First-principles data

Crystal; Symmetry; Theory; Remark; net magnetic moment μ [μB per atom]
Fe6Be3Ga2Si5; P4/mmm; PBEsol; the magnetic order is undecided; 0.01
MoRu2Zn; Fm-3m; HSE06; -; 0.00
MnAlF5; Cmcm; r2SCAN+U; -; 0.00
PbLa4Ti4O15; P-3c1; PBEsol; -; 0.00